DFT results

* Ta3W2Mo3 (Immm): LDA density of states within about 0.2 eV of the Fermi level 0.463 states/eV per atom